DFT results

Formula & System & Theory & Remark & ¹⁷O quadrupole coupling C_Q (eQV_zz/h) [MHz] \\
\hline
amorphous InGaZnO4 (cooled at 270 K/ps) & O atom (bonded to 1 In, 1 Ga and 1 Zn; 2.73 Å from the defect) at an O vacancy holding one H (charge -1; as H on metal; the missing O was bonded to 1 In, 1 Ga and 2 Zn; nearest metals Zn at 1.8 Å, In at 2.0 Å, Ga at 2.2 Å, Zn at 2.3 Å and In at 3.4 Å) & LAK on r2SCAN geometries & such values missed their lab check; a learned potential made the glass; it may ionize in a larger cell; metals trap two of the electrons, and in HSE06 such forms are almost never as stable as charge +1; includes a lasting rearrangement of the glass & 5.21 \\
amorphous In-Zn-O with In:Zn = 1:2 & O atom (bonded to 2 In and 2 Zn at 2.02 to 2.19 Å), defect-free, quenched sample 1 & r2SCAN with semicore states & such values missed their lab check; a learned potential made the glass & 1.96 \\